| Compound | System | Method | Shortest bond from adsorbate Zr to surface Ge [Å] | Shortest bond from adsorbate N to surface Ge [Å] | Largest change in Zr-N bond length on adsorption [Å] | Largest change in C-N bond length on adsorption [Å] | Largest change in C-H bond length on adsorption [Å] |
|---|---|---|---|---|---|---|---|
| Zr(NMe2)4 adsorbed on bare Ge(100), with buckled dimers (p(2×2)) | non-dissociative adsorption, θ = 0.78 nm⁻² | r²SCAN+rVV10 | 3.11 | 2.00 | 0.309 | 0.030 | -0.011 |